According to r2SCAN+rVV10, LiCu2ZnTe4 (No. 121) has an energy of formation of -0.24 eV/atom.

At the r2SCAN+rVV10 level, NaSc2S3 (P-3m1) shows an energy of formation of -2.08 eV/atom.

At the r2SCAN+rVV10 level, La5BiTe4 (No. 139) shows an energy of formation of -1.74 eV/atom.

At the r2SCANh level, NaTaNb2O5F6 (No. 15) shows an energy of formation of -3.21 eV/atom.